Simulation summary

B2GP-PLYP-D3(BJ)//ωB97X-D3(BJ) predicts that gaseous Sn(OH)(acac) (name: (acetylacetonato)(hydroxo)tin) (remark: not checked against measurements) has a VIE of 9.02 eV, an IP_ad of 8.17 eV, an EA_vert of 0.06 eV, an EA_ad of 0.49 eV and a VDE (anion) of 0.86 eV.
PBE0-D3(BJ)//ωB97X-D3(BJ) predicts that gaseous Cu(OH)(Me-amd) (name: (N,N'-dimethylacetamidinato)(hydroxo)copper) (remark: not checked against measurements) has a VIE of 7.56 eV and a VDE of the rearranged anion of 2.64 eV.
ωB97M-V//ωB97X-D3(BJ) predicts that gaseous MoHF3 (name: trifluorohydridomolybdenum) (remark: not checked against measurements) has a VIE of 9.94 eV, an IP_ad of 9.56 eV, an EA_vert of 0.63 eV, an EA_ad of 1.49 eV and a VDE (anion) of 2.56 eV.
CCSD(T)//ωB97X-D3(BJ) gives gaseous Ag(NH3) (name: amminesilver) (remark: not checked against measurements) a VIE of 6.05 eV, an IP_ad of 5.85 eV, an EA_vert of 0.64 eV, an adiabatic electron affinity (optimised anion fragmented but still loosely held together) of 1.28 eV and a negative-ion vertical detachment energy (ion made up of loosely held fragments) of 1.51 eV.
r²SCAN-D4//ωB97X-D3(BJ) gives gaseous NiCl2 (name: nickel dichloride) (remark: not checked against measurements) a VIE of 10.76 eV, an EA_vert of 2.64 eV, an EA_ad of 2.64 eV and a VDE (anion) of 2.81 eV.
B2GP-PLYP-D3(BJ)//ωB97X-D3(BJ) predicts that gaseous Ru(allyl)Br(CO)2 (name: (allyl)bromodicarbonylruthenium) (remark: not checked against measurements) has a VIE of 8.32 eV, an IP_ad of 8.17 eV, an EA_vert of 1.52 eV, an EA_ad of 2.09 eV and a VDE (anion) of 2.52 eV.
r²SCAN-D4//ωB97X-D3(BJ) predicts that gaseous GaCl3(thf) (name: trichloro(tetrahydrofuran)gallium) (remark: not checked against measurements) has a VIE of 10.00 eV, an IP_ad of 9.75 eV, an adiabatic electron affinity (optimised anion fragmented but still loosely held together) of 1.13 eV and a negative-ion vertical detachment energy (ion made up of loosely held fragments) of 3.49 eV.
B2GP-PLYP-D3(BJ)//ωB97X-D3(BJ) gives gaseous Nb(O)H3 (name: trihydridooxoniobium) (remark: not checked against measurements) a VIE of 11.48 eV, an IE_ad (rearranged cation structure) of 8.25 eV, an EA_vert of 0.98 eV, an EA_ad of 1.43 eV and a VDE (anion) of 1.71 eV.